formula; method; energy relative to the initial configuration [eV]
Si: silicon with 3 B, 1 N and 1 H added, and 3 Si removed, in charge state −2, structure fc4e86; r²SCAN; -1.90
HfO2: polar orthorhombic HfO2 with 1 C, 1 Ti and 1 H added, and 1 Hf removed, in charge state +1, structure 13159e; PBEsol; -1.80
SiO2: α-quartz with 2 C and 1 N added, and 2 O removed, in charge state +1, structure a2662a; PBEsol; -6.15
Al2O3: α-Al2O3 with 1 O and 4 H added, in charge state +2, structure 2d8bd1; PBEsol; -1.69
Ru: the Ru(0001) surface with 2 O and 1 H added, structure b42e0d; r²SCAN; -0.91
GaN: GaN with 1 In, 2 N and 1 Si added, and 2 Ga removed, in charge state +1, structure 5ee19d; PBEsol; -2.31
In2O3: In2O3 with 4 O added, in charge state −2, structure 76ef74; r²SCAN; -0.58
MgO: MgO with 4 H added and 1 Mg removed, in charge state +2, structure f73ce2; PBEsol; -1.98
C: diamond with 1 B and 1 S added, and 4 C removed, structure b20bc4; PBEsol; -0.32
SiC: 4H-SiC with 1 B and 1 N added, and 1 C removed, structure 94beb5; PBEsol; -1.70